First-principles data

| Compound | Functional | Remark | Diffusion barrier of the F_IrV_Ir pair along [1-10] [eV] | Diffusion barrier of the F_IrV_Ir pair along [11-2] [eV] | Migration activation energy E$_{m}$ of the F interstitial along [1-10] [eV] | Migration activation energy E$_{m}$ of the F interstitial along [11-2] [eV] |
|---|---|---|---|---|---|---|
| diffusion of fluorine along the Σ3 (111)[1-10] symmetrical tilt grain boundary in face-centered cubic iridium | GGA-PBEsol | the same calculation in r2SCAN missed its lab check | 2.50 | 2.50 | 1.12 | 1.12 |